crystal  symmetry  case  method  remark  surface energy [J/m2]
Sr7Ge5N4 (1 0 3) surface  #11  -  r²SCAN+rVV10  -  1.0
SrSeF (1 1 0) surface  #12  -  r²SCAN+U  perhaps lowered by a distortion  0.4
HfMnCo4Al2 (1 0 0) surface  #123  -  r2SCAN meta-GGA  -  2.3
AlWO4 (2 0 -1) surface  #12  -  r2SCAN meta-GGA  -  1.0
BeGeN2  Pna21  (120) surface  r2SCAN meta-GGA  -  2.1
RbCeCuSe3 (0 1 0) surface  #63  -  r²SCAN+rVV10  -  0.4
KBaBiUO7  Ama2  (111) surface  r2SCAN meta-GGA  -  0.8
Gd2Fe3Ni7 (11-20) surface  #160  -  r2SCAN meta-GGA  perhaps lowered by a distortion  1.8
Y2Be2SiO7  P-421m  (111) surface  r2SCAN meta-GGA  may be polar  1.6
PF3  Pnma  (111) surface  r²SCAN+rVV10  perhaps lowered by a distortion  0.1
SrPd2Sn  R-3m  (0001) surface  DFT (PBEsol)  -  0.8
MnCo5Ge2 (0 0 1) surface  #123  -  r2SCAN meta-GGA  -  2.1
Sr2IrIn2As3 (10-11) surface  #187  -  r2SCAN meta-GGA  -  0.8
BiSnTe (0001) surface  #164  -  r²SCAN+rVV10  -  0.2
Mg2Pd2GeTe  P-4m2  (102) surface  r²SCAN+rVV10  perhaps lowered by a distortion  0.9
In2Te  P-3m1  (0001) surface  r²SCAN+rVV10  -  0.5